DFT results

Crystal  Space group  Method  Result
triclinic C17H13FO4S  P-1  r2SCAN+rVV10  shortest C–H bond length 1.08 Å; shortest C–F bond length 1.35 Å; shortest C–O bond length 1.36 Å; minimum C–C interatomic distance 1.37 Å; shortest O–S bond length 1.50 Å
hexagonal LaYH2Cl4  P-6m2  r2SCAN+rVV10  shortest La–H bond length 2.24 Å; shortest Y–H bond length 2.24 Å; shortest Y–Cl bond length 2.82 Å; shortest La–Cl bond length 2.90 Å
Sc2Ni3IrSn4  P-4m2  r²SCAN  shortest Ni–Sn bond length 2.39 Å; shortest Ir–Sn bond length 2.58 Å; shortest Sc–Sn bond length 3.13 Å
monoclinic Tl3PrDy2Te6  C2/m  r2SCAN+rVV10  shortest Dy–Te bond length 3.08 Å; shortest Pr–Te bond length 3.18 Å; shortest Tl–Te bond length 3.39 Å
Cs2LiMnBr5  Cmc21  r2SCAN+U+rVV10  shortest Li–Br bond length 2.42 Å; shortest Mn–Br bond length 2.58 Å; shortest Cs–Br bond length 3.48 Å
monoclinic CoGa  C2/m  r²SCAN  shortest Co–Ga bond length 2.46 Å
tetragonal La2Pd3CuGe4  P-4m2  r²SCAN  shortest Pd–Ge bond length 2.51 Å; shortest Cu–Ge bond length 2.53 Å; shortest La–Ge bond length 3.32 Å
rhombohedral Rb6MnI8  R-3  r2SCAN+U+rVV10  shortest Mn–I bond length 2.97 Å; shortest Rb–I bond length 3.62 Å
orthorhombic Sc3Al5  Cmcm  r²SCAN  minimum Al–Al interatomic distance 2.69 Å; shortest Sc–Al bond length 2.81 Å
hexagonal Sc6PtSe2  P-62m  r²SCAN  shortest Sc–Pt bond length 2.67 Å; shortest Sc–Se bond length 2.84 Å
triclinic C12H6O4·2H2O  P-1  r2SCAN+rVV10  shortest H–O bond length 0.97 Å; shortest C–H bond length 1.08 Å; minimum C–C interatomic distance 1.21 Å; shortest C–O bond length 1.24 Å
trigonal Cs2CmF6  P-3m1  r²SCAN  nearest-neighbour distance d(Cm–F) 2.15 Å; shortest Cs–F bond length 3.06 Å
tetragonal La2Pd3AgSb4  P-4m2  r²SCAN  shortest Pd–Sb bond length 2.61 Å; shortest Ag–Sb bond length 2.75 Å; shortest La–Sb bond length 3.51 Å
tetragonal CrNiIr2  I4/mmm  r²SCAN  shortest Cr–Ir bond length 2.62 Å; shortest Ni–Ir bond length 2.62 Å
tetragonal HfTa5Mo4  P4/mmm  r²SCAN  shortest Ta–Mo bond length 2.73 Å; shortest Hf–Ta bond length 3.00 Å
tetragonal Ba2LuCu3O6  P4/mmm  r2SCAN+U  shortest Cu–O bond length 1.81 Å; shortest Lu–O bond length 2.37 Å; shortest Ba–O bond length 2.76 Å